When AgCuSb(001) surface (I4/mmm) (12.6 Å thick film) is calculated with r²SCAN, the surface energy γ is 0.45 J m⁻². When Cl6CsI(11-20) surface (R-3m) (20.0 Å thick film) is calculated with PBEsol, the surface energy γ is 0.02 J m⁻². We ran TM on IrLaOSb(100) surface (P4/nmm) (8.4 Å thick film) (remark: doubtful: it includes the strain energy of another functional's geometry) and found that its surface energy γ is 1.21 J m⁻². We ran r²SCAN on CuSi3Y(100) surface (P2/m) (7.9 Å thick film) and found that its surface energy γ is 1.26 J m⁻². We ran r²SCAN on the (100) surface of CaPd2Zn2 (I4/mmm) (4.1 Å film) and found that its surface energy γ is 1.06 J m⁻². When Br3CsCu(100) surface (I4/mmm) (14.6 Å thick film) is calculated with r²SCAN+SOC (remark: doubtful: it includes the strain energy of another functional's geometry), the surface energy γ is 0.14 J m⁻². When As3Ga5NP(010) surface (Imm2) (7.6 Å thick film) is calculated with MACE-MPA-0+D3(BJ) (machine-learned potential), the surface energy γ is 0.73 J m⁻². We ran HSE06 on Au4Ti(101) surface (I4/m) (13.5 Å thick film) (remark: doubtful: it includes the strain energy of another functional's geometry) and found that its surface energy γ is 1.57 J m⁻².